Simulation summary

Calculations on rhombohedral caesium hexafluoroosmate(V) (space group R-3m) with HISS (remark: doubtful) yield a hole effective mass (harmonic mean over directions) of 8.376 mₑ.

Calculations on monoclinic ordered In0.8Al0.2As0.4Sb0.6 (space group Cm) with DFT-r2SCAN (remark: doubtful: the gap is so narrow that the bands may be inverted) yield a hole effective mass (harmonic mean over directions) of 0.050 mₑ.

With TPSS, we obtain for tetragonal In2ScYN4 (space group I-4m2) (remark: doubtful) a hole effective mass (harmonic mean over directions) of 0.830 mₑ.

Calculations on monoclinic ordered BaMgTe1.5Se0.5 (space group Pm) with PBEsol+D3(BJ) yield a hole effective mass (harmonic mean over directions) of 0.274 mₑ and a ΔH_mix relative to BaMgTe2 (R3m) and BaMgSe2 (R3m) of 6.944 meV per atom.

Calculations on monoclinic Al4NP2As (space group Pm) with r2SCAN+rVV10 (remark: doubtful: the gap is so narrow that the bands may be inverted) yield a hole effective mass (harmonic mean over directions) of 0.358 mₑ.

Calculations on monoclinic Pt2HfSe5Te (space group Cm) with r2SCAN+rVV10 yield a hole effective mass (harmonic mean over directions) of 0.712 mₑ.

Calculations on CdZn3S2Se2 (space group R3m) with DFT (LDA) yield a hole effective mass (harmonic mean over directions) of 0.296 mₑ.

Calculations on orthorhombic B2NP (space group Pmn21) with GFN1-xTB (tight binding) yield a hole effective mass (harmonic mean over directions) of 0.407 mₑ, a G_VRH of 187.8 GPa, an isotropic Young's modulus in the Voigt–Reuss–Hill (VRH) scheme of 442.8 GPa, a Hill-averaged Poisson ratio of 0.179 and an empirically estimated Vickers hardness of 28.36 GPa.

Calculations on orthorhombic Zn3STe2 (space group Imm2) with DFT (LDA) yield a hole effective mass (harmonic mean over directions) of 0.197 mₑ.

With DFT-r2SCAN, we obtain for orthorhombic BiAuLiCs (space group Ama2) (remark: doubtful) a hole effective mass (harmonic mean over directions) of 0.156 mₑ.

Calculations on trigonal MgBa2F6 (space group P-3m1) with WC yield a hole effective mass (harmonic mean over directions) of 1.620 mₑ.

Calculations on monoclinic TiCu2Se3 (space group C2/m) with DFT-r2SCAN yield a hole effective mass (harmonic mean over directions) of 0.576 mₑ.

With DFT-r2SCAN, we obtain for Zr3TiN4O2 (space group Amm2) (remark: doubtful) a hole effective mass (harmonic mean over directions) of 0.586 mₑ.

With vdW-DF-C09, we obtain for monoclinic Lu3LiNa2S6 (space group C2/m) a hole effective mass (harmonic mean over directions) of 0.484 mₑ and a ΔH_mix relative to LiLuS2 (R-3m) and NaLuS2 (R-3m) of 9.668 meV per atom.

Calculations on In2Al2PSbAs2 (space group Pm) with MS1 yield a hole effective mass (harmonic mean over directions) of 0.170 mₑ and a ΔH_mix relative to In2Al2PAs3 (Pmm2) and In2Al2PSb3 (Pmm2) of 18.50 meV per atom.

With DFT-r2SCAN, we obtain for monoclinic Al2CdGeSbAs3 (space group Cm) a hole effective mass (harmonic mean over directions) of 0.175 mₑ and a max. Γ phonon freq. (computed cell) of 343.9 cm⁻¹.